gaseous V(NMe2), name: (dimethylamido)vanadium; ωB97M-V//ωB97X-D3(BJ); GS spin multiplicity 5
gaseous CoI, name: cobalt monoiodide; ωB97M-V//ωB97X-D3(BJ); GS spin multiplicity 3
gaseous IrCp(vtms)(CO), vtms: vinyltrimethylsilane; ωB97M-V//PBE0-D3(BJ); multiplicity of the most stable spin state 1
gaseous Pb(OH)3; ωB97M-V//PBE0-D3(BJ); multiplicity of the most stable spin state 2